nickel monoaluminide (Pm-3m, no. 221), freestanding 1.82-nm-thick (110)-oriented thin film, d = 9 ML, current parallel to [1-10], T = 300 K
functional: RPBE on rescaled r2SCAN geometries
remark: not checked against measurements
width-normalized ballistic conductance at ΔEF = -0.2 eV: 21.6 G₀/nm
width-normalized ballistic conductance at ΔEF = -0.1 eV: 21.5 G₀/nm
width-normalized ballistic conductance at ΔEF = +0.1 eV: 21.5 G₀/nm
width-normalized ballistic conductance at ΔEF = +0.2 eV: 22.1 G₀/nm

SiO₂/Si(001) under 1.5% biaxial compressive strain, Si dangling bond (backed by three Si, a model of the Pb1 centre) (charge +1; 1.4 Å into the Si from the interface; nearest its centre are Si at 0.0 Å, Si at 2.3 Å and Si at 2.3 Å) in a stack
functional: PBEsol on HSE06 geometries
remark: atoms' shifts narrowly missed their lab check; one small model of the interface
mean defect-induced chemical shift of the oxygen 1s binding energy (initial state, 2 atoms at 3.3 Å from the defect centre): 0.43 eV
Si 2p ΔBE due to the defect (initial state, single atom, r = 3.3 Å from the defect centre): 0.48 eV
O 1s ΔBE due to the defect (initial state, single atom, r = 3.5 Å from the defect centre): 0.39 eV
O 1s ΔBE due to the defect (initial state, single atom, r = 3.7 Å from the defect centre): 0.33 eV
mean defect-induced chemical shift of the silicon 2p binding energy (initial state, 3 atoms at 3.8 Å from the defect centre): 0.35 eV
defect-induced initial-state Si 2p binding-energy shift averaged over 2 atoms 3.9 Å from the defect center (lower-valued of 2 site types at that distance): 0.25 eV

gas-phase reaction Sn(OEt)4 + NH3 → Sn(NH2)(OEt)3 + EtOH
functional: PBE0-D3(BJ)
magnitude of the imaginary vibrational frequency at the first-order saddle point: 1102 cm^-1
N-H distance of the breaking bond at the TS: 1.273 Å
Sn-O distance of the breaking bond at the TS: 2.197 Å
transition-state O-H bond length (bond being formed): 1.224 Å
transition-state Sn-N bond length (bond being formed): 2.145 Å

amorphous In-Zn oxide (In:Zn = 1:3), Zn atom (bonded to 4 O; 3.65 Å from the defect) at an O vacancy (charge +2; the missing O was bonded to 3 In and 1 Zn; nearest metals Zn at 1.7 Å, In at 2.6 Å, In at 2.7 Å, In at 2.8 Å and Zn at 3.2 Å)
functional: LAK on r2SCAN geometries
remark: such values missed their lab check; a learned potential made the glass; includes a lasting rearrangement of the glass; the sign means little, as η is near 1
nuclear quadrupole coupling constant C_Q of ⁶⁷Zn: 15.6 MHz

tungsten (Im-3m, no. 229), random substitution of tungsten by phosphorus, 3.0 for every 100 atomic sites of the perfect crystal
functional: LDA on PBEsol geometries
electronic density of states at the Fermi energy, N(EF): 0.47 states/(eV atom)

free pair of neutral sulfur and titanium atoms, lowest electronic state found, relative to the separated-atom limit
functional: scalar-relativistic CCSD(T)
remark: not checked against measurements
V(r = 0.45 Å): 1041.2 eV
V(r = 0.5 Å): 781.3 eV
V(r = 0.6 Å): 468.4 eV
V(r = 0.7 Å): 299.5 eV
V(r = 0.8 Å): 187.6 eV
V(r = 0.9 Å): 114.4 eV

gas-phase dissociation ZrF4(PH3)⁺ (in loosely held pieces) → ZrF4 + PH3⁺
functional: ωB97M-V//ωB97X-D3(BJ)
remark: not checked against measurements
D(0 K): 0.48 eV

gaseous RhI3, 10 Pa in 100 Pa of N2
functional: unimolecular rate theory on CCSD(T)//PBE0-D3(BJ)
remark: the same calculation in ωB97M-V missed its lab check on main-group rates; the fastest channel needs a change of spin, so may be far slower; a large T1 diagnostic; the program warned about an electronic state; a ground state's spin is unsure
upper-limit log10 k_tot (k_tot in s⁻¹), single-step unimolecular dissociation, all channels, 100 °C: -13.9
upper-limit log10 k_tot (k_tot in s⁻¹), single-step unimolecular dissociation, all channels, 200 °C: -8.6
upper-limit log10 k_tot (k_tot in s⁻¹), single-step unimolecular dissociation, all channels, 300 °C: -5.2
upper-limit log10 k_tot (k_tot in s⁻¹), single-step unimolecular dissociation, all channels, 400 °C: -2.9
temperature where the upper bound to the summed rate of one-step unimolecular decomposition pathways equals 0.01 s⁻¹: 450 °C

CH₂CHCH₂* → CH₂CHCH* + H* on Ni(111)
functional: optB88-vdW//rev-vdW-DF2
remark: the same calculation in rev-vdW-DF2 missed its lab check
activation energy (Ea) relative to the adsorbed reactant state: 0.60 eV

polar orthorhombic Hf₀.₅Zr₀.₅O₂(001) thin film (space group Pca2_1) with iridium (001) top and bottom electrodes shorted together, 8 cation planes thick, ordered alloy, fcc Ir strained to fit the film, abrupt single-domain model, polarization counted from cubic fluorite, at the interface that the polarization points away from
functional: r2SCAN+rVV10
remark: not checked against measurements; the electrode is strained by up to 7.4%; an electrode reconstructed
interface distance d from the film's terminal cations to the electrode's first atomic layer: 3.04 Å
electrode rumpling (first atomic layer): 0.60 Å
area-normalized Bader charge of the adjacent half-electrode: 1.28 e/nm²
⟨q_Bader⟩ of the film's outermost O atoms: -1.11 e
maximum vertical offset Δz of the film's O from its outermost cations (positive toward the electrode): 1.31 Å

an N dangling bond (backed by three Ga) near the interface of Si3N4 on the polar faces of GaN, 0.8 Å into the GaN from interface 2, the N face, (000-1), of GaN against Si3N4, total charge 0, reaction: N• + H2 → N-H + H
functional: r2SCAN + harmonic transition-state theory
remark: one path at one site in one model; the released atom ends up bonded, not free; the reactants have a lower arrangement; only H's modes are counted; no tunnelling; not checked against measurements
forward H/D kinetic isotope effect at 125 °C: 2.6
forward H/D kinetic isotope effect at 400 °C: 2.0

sphalerite-type ZnO with Li and Ga occupying 8.33% and 8.33% of the cation sublattice, respectively, zero pressure, one Zn₄₀Li₄Ga₄O₄₈ SQS
functional: DFT (PBEsol)
remark: not checked against measurements
cell length a: 4.530 Å

monoclinic hafnia (P2₁/c, no. 14), Zr-N pair (Zr_Hf–Nᵢ), charge state +2, C1 symmetry
functional: PBEsol at r2SCAN's lattice
average distance between the defect N atom and 2 neighboring O atoms: 1.368 Å

the gas-phase dissociative ionization e⁻ + WSCl2 → WCl2 + S⁺ + 2 e⁻
functional: PBE0-D3(BJ)//ωB97X-D3(BJ)
remark: not checked against measurements; a ground state's spin is unsure
thermodynamic threshold energy at 0 K: 15.91 eV

germanium (Fd-3m, no. 227), Tl_Ge at the (111) extrinsic stacking fault, q = -1, with respect to the same defect in the bulk
functional: PBEsol on rescaled r2SCAN geometries (VASP)
remark: not checked against measurements
E_site at d = 1.2 Å from the fault center (cubic layer): 0.020 eV
site energy ΔE in a hexagonal (ABA) stacking environment, 2.0 Å from the central plane of the planar defect: -0.019 eV
site energy ΔE in a hexagonal (ABA) stacking environment, 4.5 Å from the central plane of the planar defect: -0.024 eV

CH₃CH₂OH* → CH₃CHOH* + H* on Rh(111)
functional: harmonic transition-state theory on rev-vdW-DF2
remark: this method missed its lab check on barriers
log10 kf(200 °C) in s⁻¹: 7.4
log10 kf(300 °C) in s⁻¹: 8.4
log10 kf(400 °C) in s⁻¹: 9.1
log10 of the backward rate constant in site⁻¹ s⁻¹ at 300 °C and unit coverages: 7.0
log10 of the reactive sticking coefficient at 300 °C: -1.7